Computed values

- MgPt$_{6}$Sn [P4/mmm], neutral antisite Mg on the Sn sublattice (Mg$_{\mathrm{Sn}}$), relative to the pure elements, supercell of 32 atoms: DFT-HSE06 (remark: doubtful: it includes the strain energy of another functional's geometry) formation energy -0.50 eV
- K$_{2}$YScTe$_{4}$ [P2/m], neutral vacancy on the Y sublattice (V$_{\mathrm{Y}}$), relative to the pure elements, supercell of 32 atoms: DFT-r2SCAN formation energy 7.18 eV
- Pd8AuSn6 [R-3], neutral Pd vacancy (8-fold site), 30-atom cell, from the pure elements: DFT-r2SCAN formation energy 0.98 eV
- La3Si2N3O4 [I-4m2], neutral H interstitial, 48-atom cell, from the pure elements: DFT-PBEsol (remark: doubtful: the cell isn't fully relaxed) formation energy 1.34 eV
- Ti$_{4}$Mo [P$\bar{1}$], neutral vacancy on the Ti sublattice (V$_{\mathrm{Ti}}$) (next to 4 Mo and 10 Ti), 30-atom host supercell, Ti-rich regime: PET-MAD-S 1.6 (machine-learned potential) formation energy 0.77 eV
- FePt$_{2}$Ni [P4/mmm], neutral vacancy on the Ni sublattice (V$_{\mathrm{Ni}}$), relative to the pure elements, supercell of 32 atoms: PET-OMat-S (machine-learned potential) formation energy 1.41 eV
- Nb14MoRh [P4/mmm], neutral Nb vacancy (site 1 of 5), 32-atom cell, from the pure elements: PET-OMAD-S (machine-learned potential) formation energy 2.54 eV
- Hf$_{2}$ZrSn$_{2}$Se$_{10}$ [P$\bar{3}$m1], neutral antisite Zr on the Sn sublattice (Zr$_{\mathrm{Sn}}$), relative to the pure elements, supercell of 45 atoms: TM (remark: doubtful: it includes the strain energy of another functional's geometry) formation energy -2.18 eV